{"compound": "Mg6Ag5Al", "space_group": "#71", "method": "DFT-r2SCAN", "plasma frequency [eV]": 6.93, "rms band velocity at the Fermi level [×10⁵ m/s]": 11.4, "product of resistivity and mean free path [×10⁻¹⁶ Ω m²]": 12.0, "minimum plasma frequency [eV]": 6.55, "Drude plasma energy (maximum over directions) [eV]": 7.28, "resistivity–mean free path product along the best axis [×10⁻¹⁶ Ω m²]": 10.7}
{"compound": "Ba2Mn2PO3F7", "space_group": "#14", "method": "r²SCAN+U", "per-atom electron population of the occupied Ba(5p) states": 6.0, "occupied Ba 5p band centre relative to the VBM [eV]": -11.17, "per-atom electron population of the occupied Mn(3d) states": 5.2, "occupied Mn 3d band centre relative to the VBM [eV]": -1.92, "per-atom electron population of the occupied P(3p) states": 1.1, "occupied P 3p band centre relative to the VBM [eV]": -6.55}
{"compound": "CrIr8", "space_group": "#139", "method": "DFT-r2SCAN", "colour parameter L*": 88, "a* coordinate in CIELAB color space": 0.00, "CIELAB b* (+ yellow, − blue)": 0.00, "C*": 0.00}
{"compound": "MgNi2(PO4)2", "space_group": "#15", "method": "r²SCAN+U", "mean Bader basin volume V_Bader of Mg [Å³]": 5.1, "mean Bader basin volume V_Bader of Ni [Å³]": 9.7, "mean Bader basin volume V_Bader of P [Å³]": 2.7, "mean Bader basin volume V_Bader of O [Å³]": 13.9}
{"compound": "Na2NiVS4", "space_group": "#2", "method": "r²SCAN shifted to the HSE06 gap", "n(589 nm) at 20° from c": 2.31, "n(589 nm) at 26° from the b axis": 2.50, "RI at 589 nm (along a)": 2.94}
{"compound": "RbK2CeI6", "space_group": "#146", "method": "r²SCAN+U", "nearest-neighbour bond length d(Ce–I) [Å]": 3.17, "nearest-neighbour bond length d(K–I) [Å]": 3.48, "nearest-neighbour bond length d(Rb–I) [Å]": 3.59}
{"compound": "VCr2Fe", "space_group": "#216", "method": "DFT-r2SCAN", "real part of the dielectric function at 633 nm": 5.2, "imaginary part of the relative permittivity at 633 nm": 25}
{"compound": "NiRh5Se8", "space_group": "#216", "method": "DFT-r2SCAN", "colour parameter L*": 76, "a* coordinate in CIELAB color space": -2, "CIELAB b* (+ yellow, − blue)": 4, "C*": 4}
{"compound": "LiCaUBr6", "space_group": "#163", "method": "r²SCAN+U shifted to the HSE06 gap", "real part of the refractive index at 589 nm with the electric field perpendicular to c": 1.91, "n (E ∥ c, λ = 589 nm)": 1.89}
{"compound": "Hf3NiPt2GaAl2", "space_group": "Amm2", "method": "DFT-r2SCAN", "reflectance (λ = 450 nm) [%]": 51, "reflectance (λ = 550 nm) [%]": 53, "reflectance (λ = 633 nm) [%]": 56, "reflectance (λ = 650 nm) [%]": 55}
{"compound": "KMg4As3", "space_group": "#166", "method": "r²SCAN+rVV10 shifted to the HSE06 gap", "refractive index in the long-wavelength limit": 2.66, "clamped-ion dielectric permittivity ε(∞)": 7.06, "589 nm refractive index": 2.97, "long-wavelength refractive-index anisotropy": 0.041, "refractive-index anisotropy at 589 nm": 0.130, "threshold energy for direct absorption of 1 per micrometer [eV]": 1.96}
{"compound": "Cs5CdNi4F15", "space_group": "#194", "method": "r²SCAN+U shifted to the HSE06 gap", "threshold energy for direct absorption of 1 per micrometer [eV]": 6.16, "theoretical absorption onset relative to the band gap [eV]": 0.19, "threshold energy for direct absorption of 10 per micrometer [eV]": 7.51, "coefficient of direct absorption for 589 nm light [per μm]": 0.00, "theoretical maximum power conversion efficiency of a 0.5 μm thick solar cell from direct absorption [%]": 0.0}